| compound | functional | remark | log10 k_des (s⁻¹) at 200 °C | log10 k_des (s⁻¹) at 300 °C | log10 k_des (s⁻¹) at 400 °C |
|---|---|---|---|---|---|
| CH3 adsorbed on Al-terminated D023-ZrAl3(110) | detailed balance with unit sticking on RPBE//rev-vdW-DF2 | the same calculation in rev-vdW-DF2 missed its lab check on binding energies | -3.0 | 0.2 | 2.4 |
| CH3CH2CH3 adspecies on the Al termination of Ni2Al3(10-11) | detailed balance with unit sticking on r2SCAN+rVV10//rev-vdW-DF2 | the same calculation in rev-vdW-DF2 missed its lab check on binding energies | 11.9 | 12.3 | 12.6 |
| AlH2(N(CH3)2) adsorbed on Al-terminated NiAl(100) | detailed balance with unit sticking on RPBE//rev-vdW-DF2 | the same calculation in rev-vdW-DF2 missed its lab check on binding energies | -2.1 | 1.5 | 4.0 |